First-principles data

crystal, space group, functional, result
Na2Ni3Se4 (sodium nickel selenide), Fmmm, DFT-r2SCAN, electron mass (along a) 0.47 m_e; electron mass (along c) 0.50 m_e; electron mass (along b) 1.1 m_e
K3La3ZrO8 (potassium lanthanum zirconium oxide), R-3m, DFT-r2SCAN, electron mass (in the ab plane) 0.78 m_e; electron mass (along c) 1.4 m_e
Bi3KO4I2, Amm2, DFT-r2SCAN, electron mass (along a) 0.41 m_e; electron mass (along b) 0.41 m_e; electron mass (along c) 3.2 m_e
AgNa4At5, R-3m, r2SCAN+rVV10, electron mass (in the ab plane) 0.19 m_e; electron mass (along c) 0.26 m_e
HgCs2IBr3, P21/m, r2SCAN+rVV10, electron mass (at 9° from c) 0.50 m_e; electron mass (along b) 0.52 m_e; electron mass (at 9° from the normal to the bc plane) 0.84 m_e
KLi2AcAs2 (potassium lithium actinium arsenide), P-3m1, r2SCAN+rVV10, electron mass (in the ab plane) 0.55 m_e; electron mass (along c) 2.5 m_e
C12H9NO4S2, P-1, r2SCAN+rVV10, electron mass (at 10° from [011]) 2.3 m_e; electron mass (at 4° from [1−11]) 4.7 m_e; electron mass (at 20° from the normal to the bc plane) 9.8 m_e
Sr2BeUS5, Cmc21, DFT-r2SCAN, electron mass (along a) 4.0 m_e
AsF5, I4/m, r2SCAN+rVV10, electron mass (in the ab plane) 1.2 m_e; electron mass (along c) 0.71 m_e
BaTm2CuO5, Pnma, DFT-r2SCAN, electron mass (along b) 6.2 m_e; electron mass (along a) 15 m_e
C24H32N4O6, P-1, r2SCAN+rVV10, electron mass (at 18° from [110]) 2.4 m_e; electron mass (at 18° from [1−10]) 2.8 m_e
Nb3NaTe4O16, P21/m, DFT-r2SCAN, electron mass (along b) 0.56 m_e
Mn2VO4 (manganese vanadium oxide), P1, r2SCAN+U, electron mass (at 8° from [1−10]) 13 m_e; electron mass (at 8° from [110]) 26 m_e
TaIBr3, Immm, r2SCAN+rVV10, electron mass (along c) 1.9 m_e; electron mass (along a) 1.9 m_e; electron mass (along b) 3.0 m_e
Ce2H2I3Cl, P3m1, r2SCAN+rVV10, electron mass (in the ab plane) 33 m_e
Nd2Te3 (neodymium telluride), Pnma, r2SCAN+rVV10, electron mass (along c) 0.37 m_e; electron mass (along b) 0.37 m_e; electron mass (along a) 0.42 m_e
LaNiF5, C2/c, r2SCAN+U, electron mass (along b) 10 m_e
LiHBrCl, Cm, r2SCAN+rVV10, electron mass (at 2° from c) 0.28 m_e; electron mass (along b) 0.62 m_e; electron mass (at 2° from the normal to the bc plane) 0.65 m_e
Sr5As3F, I4/mcm, r2SCAN+rVV10, electron mass (in the ab plane) 0.30 m_e; electron mass (along c) 0.23 m_e
Li3Y2ScS6 (lithium yttrium scandium sulfide), C2/m, DFT-r2SCAN, electron mass (along b) 0.50 m_e; electron mass (at 4° from the normal to the bc plane) 0.55 m_e; electron mass (at 4° from c) 0.69 m_e
MnFeF4, Pnc2, r2SCAN+U, electron mass (along a) 0.51 m_e; electron mass (along b) 0.54 m_e; electron mass (along c) 0.55 m_e
SrSF, Cmce, DFT-r2SCAN, electron mass (along c) 0.48 m_e; electron mass (along b) 0.48 m_e
CaTi2SnO6 (calcium titanium tin oxide), Amm2, DFT-r2SCAN, electron mass (along a) 0.99 m_e; electron mass (along b) 1.1 m_e; electron mass (along c) 30 m_e
C4H8Br2O2Zn, P21/c, r2SCAN+rVV10, electron mass (at 9° from a) 0.91 m_e; electron mass (at 9° from the normal to the ab plane) 1.2 m_e; electron mass (along b) 1.5 m_e
PbO (lead oxide), Imm2, r2SCAN+rVV10, electron mass (along b) 0.27 m_e; electron mass (along a) 0.33 m_e; electron mass (along c) 0.48 m_e
Na2UO4 (sodium uranium oxide), Pccn, DFT-r2SCAN, electron mass (along c) 18 m_e; electron mass (along a) 22 m_e
RbVBr3 (rubidium vanadium bromide), P63cm, r2SCAN+U+rVV10, electron mass (in the ab plane) 23 m_e; electron mass (along c) 18 m_e
Gd4Si2O7S3, I41/amd, DFT-r2SCAN, electron mass (in the ab plane) 48 m_e
Li2CoSnS4, Pc, DFT-r2SCAN, electron mass (along b) 1.7 m_e; electron mass (along a) 3.2 m_e; electron mass (normal to the ab plane) 30 m_e
Ca7H12Br2, P-6, DFT-r2SCAN, electron mass (in the ab plane) 4.0 m_e; electron mass (along c) 2.6 m_e
Pb2ZrTiO6 (lead zirconium titanium oxide), Cc, DFT-r2SCAN, electron mass (at 14° from c) 2.2 m_e; electron mass (along b) 4.8 m_e; electron mass (at 14° from the normal to the bc plane) 4.8 m_e
KLaUS4, Imma, r2SCAN+rVV10, electron mass (along a) 4.4 m_e; electron mass (along c) 4.7 m_e; electron mass (along b) 9.0 m_e